Computed values

Q: What does ωB97M-V//ωB97X-D3(BJ) give for gaseous PMePh (name: methyl(phenyl)phosphorus) (remark: not checked against measurements)?
A: The adiabatic electron affinity is 1.22 eV.